Q: What does r2SCAN+rVV10 give for tetragonal Zn4SbAsI2 [I-42m, no. 121]?
A: The net magnetic moment μ is 0.00 μB/atom.

Q: What does hybrid DFT (HSE06) give for tetragonal Ge2SiO6 [P42/mnm, no. 136]?
A: The net magnetic moment μ is 0.00 μB/atom.

Task: estimate the DFT (r2SCAN) result for cubic CaPtBi intermetallic [F-43m, no. 216].
Answer: net magnetic moment μ 0.00 μB/atom

Q: What does DFT (PBEsol) give for tetragonal HfZn2Al intermetallic [P4/mmm, no. 123]?
A: The net magnetic moment μ is 0.00 μB/atom.